Computed values

[r2SCAN+rVV10] LaOF(100) deposited on BiScO3(010): interface separation energy = 1.10 J m-2, smallest cross-interface atomic separation = 2.08 angstrom, potential step due to the interface dipole = -0.94 eV